Within PBEsol on r2SCAN+rVV10 geometries, a shorted ferroelectric capacitor with P4mm BaTiO₃(001) meeting the terminal Rh plane of RhAl(001) at both interfaces (17 cation planes thick, ending in TiO2, CsCl-type RhAl strained to fit the film, abrupt single-domain model) (remark: the same calculation in HSE06 missed its lab check; the electrode is strained by up to 5.7%; carriers spilled into the film in r2SCAN+rVV10, so barriers and fields reflect a pinned band edge, not the interface) is found to have an n-type Schottky barrier with polarisation pointing away from the interface of 0.17 eV, an electron SBH at the interface on the head side of the polarization vector of -0.27 eV, a hole barrier height for polarization directed away from the interface of 1.64 eV and a hole injection barrier at the electrode to which the polarization points of 2.08 eV.
tetragonal-phase (P4mm) PbTiO₃(001) with SrO-terminated SrRuO₃(001) top and bottom contacts shorted together (17 cation planes thick, ending in TiO2, cubic perovskite SrRuO3 strained to fit the film, abrupt single-domain model, with Zr in place of all the outermost cations at its top interface, polarized toward the top interface) was studied in LDA on r2SCAN+rVV10 geometries (remark: the same calculation in HSE06 missed its lab check; sensitive to spin; a band edge is near the Fermi level in r2SCAN+rVV10, so carriers may spill into the film), where its n-type Schottky barrier with polarisation pointing away from the interface equals 1.33 eV, its electron SBH at the interface on the head side of the polarization vector equals -0.07 eV, its hole barrier height for polarization directed away from the interface equals 0.24 eV and its hole injection barrier at the electrode to which the polarization points equals 1.64 eV.
Within TASK on r2SCAN+rVV10 geometries, an orthorhombic (Pca2_1) Hf₀.₅Zr₀.₅O₂(111) ferroelectric capacitor with Ru(0001) electrodes at zero bias (6 cation planes thick, ordered alloy, hcp Ru strained to fit the film, abrupt single-domain model, polarization counted from cubic fluorite, with 1/4 O added for each outermost cation at its top interface, polarized away from the top interface) (remark: the same calculation in HSE06 missed its lab check) is found to have an n-type Schottky barrier with polarisation pointing away from the interface of 2.26 eV, an electron SBH at the interface on the head side of the polarization vector of 2.42 eV, a hole barrier height for polarization directed away from the interface of 3.05 eV and a hole injection barrier at the electrode to which the polarization points of 2.89 eV.
Within r2SCAN+rVV10, an orthorhombic (Pca2_1) Hf₀.₅Zr₀.₅O₂(001) ferroelectric capacitor with Mo(110) electrodes at zero bias (8 cation planes thick, ordered alloy, at +1% biaxial strain, bcc Mo strained to fit the film, abrupt single-domain model, polarization counted from cubic fluorite) (remark: the same calculation in HSE06 missed its lab check) is found to have an n-type Schottky barrier with polarisation pointing away from the interface of 1.57 eV, an electron SBH at the interface on the head side of the polarization vector of 1.19 eV, a hole barrier height for polarization directed away from the interface of 3.03 eV and a hole injection barrier at the electrode to which the polarization points of 3.42 eV.
a shorted capacitor of polar (Pca21) ZrO2 (001) between N-ended WN(0001) electrodes (8 cation planes thick, NiAs-type WN strained to fit the film, abrupt single-domain model, polarization counted from cubic fluorite) was studied in self-consistent HSE06 on r2SCAN+rVV10 geometries (remark: the same calculation in HSE06 missed its lab check; the electrode is strained by up to 6.8%; an electrode reconstructed; a hybrid is unreliable in the metal), where its n-type Schottky barrier with polarisation pointing away from the interface equals 1.78 eV, its electron SBH at the interface on the head side of the polarization vector equals 3.53 eV, its hole barrier height for polarization directed away from the interface equals 3.80 eV and its hole injection barrier at the electrode to which the polarization points equals 2.05 eV.
a wurtzite Al₀.₆₇Sc₀.₃₃N(0001) film sandwiched between Ti-terminated TiN(111) electrodes under short-circuit conditions (8 cation planes thick, ordered alloy with zigzag chains of the rarer cation, at -1% biaxial strain, rock-salt TiN strained to fit the film, abrupt single-domain model) was studied in LDA on r2SCAN+rVV10 geometries (remark: the same calculation in HSE06 missed its lab check; the electrode is strained by up to 6.5%), where its n-type Schottky barrier with polarisation pointing away from the interface equals 0.62 eV, its electron SBH at the interface on the head side of the polarization vector equals 1.60 eV, its hole barrier height for polarization directed away from the interface equals 2.36 eV and its hole injection barrier at the electrode to which the polarization points equals 1.38 eV.
Within PBEsol with a finer k-mesh on r2SCAN+rVV10 geometries, a shorted capacitor of wurtzite AlN (0001) between Ru(0001) electrodes (8 cation planes thick, hcp Ru strained to fit the film, abrupt single-domain model) (remark: the same calculation in HSE06 missed its lab check; sensitive to the k-mesh) is found to have an n-type Schottky barrier with polarisation pointing away from the interface of 2.56 eV, an electron SBH at the interface on the head side of the polarization vector of 2.69 eV, a hole barrier height for polarization directed away from the interface of 1.67 eV and a hole injection barrier at the electrode to which the polarization points of 1.54 eV.
a ferroelectric o-phase (Pca21) HfO₂ (001) layer between two grounded O-terminated IrO₂ (100) contacts (8 cation planes thick, rutile IrO2 strained to fit the film, abrupt single-domain model, polarization counted from cubic fluorite) was studied in r2SCAN+rVV10 (remark: the same calculation in HSE06 missed its lab check; the electrode is strained by up to 5.1%; the film became distorted at an interface), where its n-type Schottky barrier with polarisation pointing away from the interface equals 3.97 eV, its electron SBH at the interface on the head side of the polarization vector equals 2.04 eV, its hole barrier height for polarization directed away from the interface equals 0.97 eV and its hole injection barrier at the electrode to which the polarization points equals 2.90 eV.
a shorted capacitor of tetragonal (P4mm) PbTiO3 (001) between Cr(001) electrodes (17 cation planes thick, ending in TiO2, bcc Cr strained to fit the film, abrupt single-domain model) was studied in r2SCAN+rVV10 (remark: the same calculation in HSE06 missed its lab check; carriers spilled into the film in r2SCAN+rVV10, so barriers and fields reflect a pinned band edge, not the interface), where its n-type Schottky barrier with polarisation pointing away from the interface equals 0.25 eV, its electron SBH at the interface on the head side of the polarization vector equals -0.30 eV, its hole barrier height for polarization directed away from the interface equals 1.75 eV and its hole injection barrier at the electrode to which the polarization points equals 2.29 eV.
Within LDA on r2SCAN+rVV10 geometries, a shorted capacitor of wurtzite GaN (0001) between N-ended WN(0001) electrodes (8 cation planes thick, NiAs-type WN strained to fit the film, abrupt single-domain model) (remark: the same calculation in HSE06 missed its lab check; an electrode reconstructed; in GaN, electron barriers came out too high and hole barriers too low) is found to have an n-type Schottky barrier with polarisation pointing away from the interface of 1.31 eV, an electron SBH at the interface on the head side of the polarization vector of 1.37 eV, a hole barrier height for polarization directed away from the interface of 0.67 eV and a hole injection barrier at the electrode to which the polarization points of 0.61 eV.
a zero-bias (short-circuit) capacitor with Ru(0001) contacts on both sides of a P21/c ZrO₂(001) layer (8 cation planes thick, clamped to the polar phase's lattice, twofold axis a along the polar phase's long axis, hcp Ru strained to fit the film, abrupt single-domain model) was studied in r2SCAN+rVV10 (remark: the same calculation in HSE06 missed its lab check; the electrode is strained by up to 5.5%), where its electron injection barrier (average of top and bottom contacts) equals 1.13 eV and its mean Schottky barrier for holes at the two interfaces equals 3.06 eV.
Within LDA on r2SCAN+rVV10 geometries, a shorted capacitor of polar (Pca21) Hf0.5Zr0.5O2 (111) between Ir(111) electrodes (8 cation planes thick, ordered alloy, fcc Ir strained to fit the film, abrupt single-domain model, polarization counted from cubic fluorite) (remark: the same calculation in HSE06 missed its lab check) is found to have an n-type Schottky barrier with polarisation pointing away from the interface of 1.80 eV, an electron SBH at the interface on the head side of the polarization vector of 1.92 eV, a hole barrier height for polarization directed away from the interface of 2.16 eV and a hole injection barrier at the electrode to which the polarization points of 2.04 eV.